Formula	System	Method	Remark	Optical permittivity along a	Optical permittivity along b	Optical permittivity along c
perovskite BaTiO3 with 2 Na for Ba and 2 Ta for Ti in 8 formula units	one quasi-random cell, stress-free, space group Cm, pseudocubic axes a ≤ b ≤ c	PBEsol on r²SCAN+rVV10 geometries	this method missed its lab check	5.79	5.79	5.51
perovskite BaTiO3 with 1 La for Ba and 1 Al for Ti in 8 formula units	one quasi-random cell, stress-free, space group R3m, pseudocubic axes a ≤ b ≤ c	LDA	the same calculation in PBEsol on the r2SCAN+rVV10 structure missed its lab check	6.22	6.22	6.22
rutile TiO₂ supercell (12 formula units) with 2 Zn and 4 Sb substituting for Ti atoms	lowest arrangement found, stress-free, space group Cmmm, the ideal rutile cell's axes a ≤ b	PBEsol on r²SCAN+rVV10 geometries	this method missed its lab check	5.54	5.54	6.29
rutile TiO₂ supercell (16 formula units) with 1 Zn and 2 Ta substituting for Ti atoms	most stable of the configurations tested, unstressed, monoclinic Cm, axes as in ideal rutile with a ≤ b	PBEsol on r²SCAN+rVV10 geometries	this method missed its lab check; the rutile cell can't hold a distortion that may lower it	6.92	6.92	8.10
Ruddlesden-Popper Ba4Zr3O10	(001) film at +2% biaxial strain, space group Cmce, the ideal Ruddlesden-Popper cell's axes a ≤ b	PBEsol on r²SCAN+rVV10 geometries	this method missed its lab check	4.71	4.71	4.79
perovskite BaZrO3 with 2 Na for Ba and 1 O vacancy in 8 formula units	lowest arrangement found, stress-free, space group Pmm2, pseudocubic axes a ≤ b ≤ c	PBEsol on r²SCAN+rVV10 geometries	this method missed its lab check	4.70	4.75	4.62
perovskite KTaO₃:Nb (6 Nb_Ta per 8 f.u.)	a single stress-free quasirandom cell with Cm symmetry, pseudocubic lattice constants a ≤ b ≤ c	PBEsol	the same calculation in PBEsol on the r2SCAN+rVV10 structure missed its lab check; one mode may be slightly unstable	5.63	5.63	5.50
(Bi, Li) co-doped SrHfO₃ perovskite (1 Bi and 1 Li on Sr sites per 8 f.u.)	most stable configuration found, stress-free, Pm symmetry, pseudocubic setting (a ≤ b ≤ c)	PBEsol	the same calculation in PBEsol on the r2SCAN+rVV10 structure missed its lab check	4.61	4.56	4.59
rutile TiO₂ supercell (16 formula units) with 1 Be and 2 Sb substituting for Ti atoms	stress-free P1 cell, most stable atomic arrangement found, axes from the ideal rutile unit cell (a ≤ b)	PBEsol on r²SCAN+rVV10 geometries	this method missed its lab check; the rutile cell is partly reconstructed; the rutile cell can't hold a distortion that may lower it	6.30	6.29	7.42
Bi/Sc co-doped BaTiO₃ perovskite (4 Bi replacing Ba and 4 Sc replacing Ti per 8 f.u.)	one SQS realization, cell and ions fully relaxed at 0 GPa, Cc, axes a_pc ≤ b_pc ≤ c_pc	LDA	the same calculation in PBEsol on the r2SCAN+rVV10 structure missed its lab check	5.87	5.87	5.48
rutile-structured TiO₂ with In-for-Ti and F-for-O substitutions (1 and 1, respectively, per 16-f.u. supercell)	most stable of the configurations tested, unstressed, monoclinic Cm, axes as in ideal rutile with a ≤ b	PBEsol	the same calculation in PBEsol on the r2SCAN+rVV10 structure missed its lab check	6.80	6.80	8.14
perovskite SrZrO3 with 1 Zn for Zr and 1 O vacancy in 8 formula units	lowest arrangement found, stress-free, space group P1, pseudocubic axes a ≤ b ≤ c	PBEsol	the same calculation in PBEsol on the r2SCAN+rVV10 structure missed its lab check	4.54	4.59	4.60